[r2SCAN] IrRhPt10 intermetallic (I4/mmm, No. 139) (remark: without LO-TO splitting): maximum zone-center phonon frequency (no LO-TO splitting) = 203 cm-1